DFT results

reaction Ru(hfac)2(CO)2(g) → Ru(s) + 13/2 C(s) + 5/2 CF4(g) + 3 CO2(g) + 2 HF(g), hfac: hexafluoroacetylacetonate | optB88-vdW//rev-vdW-DF2 (remark: this method missed its lab check, putting depositions too far uphill) | ΔE_el for the reaction -4.16 eV | ΔG at 200 °C with each gas at 1 bar -8.80 eV | ΔG at 300 °C with each gas at 1 bar -9.70 eV | ΔG at 400 °C with each gas at 1 bar -10.58 eV
the reaction 1/2 [RhCl(CO)2]2(g) + 1/2 H2O(g) → Rh(s) + 1/2 CO2(g) + 3/2 CO(g) + HCl(g) | r2SCAN+rVV10//rev-vdW-DF2 (remark: this method missed its lab check, putting depositions too far uphill) | ΔE_el for the reaction 1.44 eV | ΔG at 200 °C with each gas at 1 bar 0.01 eV | ΔG at 300 °C with each gas at 1 bar -0.25 eV | ΔG at 400 °C with each gas at 1 bar -0.51 eV